We ran DFT (LDA) on VSe2 [R3m] and found that its electronic DOS in a window of about ±0.2 eV centered on the Fermi energy is 0.663 states/eV per atom, its avg. Fermi velocity v_F is 1.933 10⁵ m/s, its spin polarization near the Fermi level is -25.46 % and its max. atomic spin moment m_s is 0.676 μ_B.
We ran mBEEF on HfTiTaPd [P4mm] and found that its electronic DOS in a window of about ±0.2 eV centered on the Fermi energy is 0.881 states/eV per atom and its avg. Fermi velocity v_F is 3.939 10⁵ m/s.
When a (001) thin film of LuSn2 (t ≈ 8 Å, outermost Lu atoms replaced with Y) is calculated with HSE12s (remark: doubtful), the electronic DOS in a window of about ±0.2 eV centered on the Fermi energy is 0.401 states/eV per atom.
We ran DFT-r2SCAN on the (001) surface of Rh2B [Pnnm] (7.9 Å film) and found that its electronic DOS in a window of about ±0.2 eV centered on the Fermi energy is 0.925 states/eV per atom.